Q: What does r2SCAN give for Re diffusion by exchange with a vacancy in VN [No. 187] (on V's site, paired with a vacancy of V)?
A: The Q_Bader(Re), lowest-energy state is 1.46 e, the μ(Re) in the lowest-energy state is 0.01 Bohr magnetons, the ground-state relaxation volume is 0.3 Å³ and the d_min(Re-N) in the lowest-energy configuration is 2.04 Å.

Q: What does r2SCAN give for Re migration by the vacancy mechanism in MoP [P-6m2] (on Mo's site, paired with a vacancy of Mo)?
A: The net Bader charge of the Re atom in the transition state is 0.45 e, the μ(Re) at the transition state is 0.89 Bohr magnetons, the V_rel (saddle point) is 2.5 Å³, the d_min(Re-P) at the TS is 2.21 Å and the d_min(Re-Mo) at the TS is 2.65 Å.

Q: What does r2SCAN give for Re migration by the vacancy mechanism in Ti2AlC [P63/mmc] (on Al's site, paired with a vacancy of Al)?
A: The net Bader charge of the Re atom in the transition state is -2.48 e, the μ(Re) at the transition state is 0.05 Bohr magnetons, the V_rel (saddle point) is -5.2 Å³, the d_min(Re-Al) at the TS is 2.57 Å and the d_min(Re-Ti) at the TS is 2.58 Å.